Calculated properties

* freestanding Hf0.5Zr0.5O2 membrane with (-101) faces and 8 cation layers, derived from the monoclinic P21/c polymorph, Hf planes alternating with Zr planes, HF coverage: 1 per 35 Å² cell on each face: r²SCAN on r²SCAN+rVV10 geometries (remark: not checked against measurements; sensitive to the arrangement of H) absolute vacuum-level difference between the two surfaces 0.00 eV
* free-standing HfO2 slab (parent phase: polar orthorhombic Pca21, orientation: (010), cation layers: 2), polar axis: c, adsorbed H2O: 2 per face, cell area: 26 Å²: r²SCAN on r²SCAN+rVV10 geometries (remark: not checked against measurements; sensitive to the arrangement of H) absolute vacuum-level difference between the two surfaces 0.00 eV